- Li$_{4}$ZnN$_{2}$ [R$\bar{3}$m]: PET-OMAD-S+D3(BJ) (machine-learned potential) bulk modulus B 78 GPa
- Nb$_{4}$Ru [C2/m]: MACE-MPA-0 (machine-learned potential) bulk modulus B 227 GPa
- Ag2Cu2Al [P3m1]: PBEsol bulk modulus B 127 GPa
- InCu3O2 [Cmce]: SevenNet-l3i5 (machine-learned potential) bulk modulus B 51 GPa
- Cu$_{5}$O$_{8}$ [F$\bar{4}$3m]: MACE-MPA-0 (machine-learned potential) bulk modulus B 118 GPa
- Zr$_{5}$RuFe$_{4}$ [P4/mmm]: MACE-MPA-0 (machine-learned potential) bulk modulus B 139 GPa
- Ba$_{3}$Be$_{3}$As$_{2}$PH$_{3}$ [R3]: HSE06 bulk modulus B 59 GPa
- Sr$_{3}$Mg$_{2}$Au$_{3}$Sn [Amm2]: PBEsol bulk modulus B 49 GPa
- La$_{2}$Os$_{4}$GaCu$_{3}$C$_{2}$ [I4mm]: PBEsol bulk modulus B 193 GPa
- MnCo$_{2}$ [Cmcm]: r2SCAN bulk modulus B 304 GPa
- MgYIr$_{4}$ [F$\bar{4}$3m]: SevenNet-l3i5 (machine-learned potential) bulk modulus B 196 GPa
- V$_{3}$CrMn [Cmcm]: PBEsol bulk modulus B 240 GPa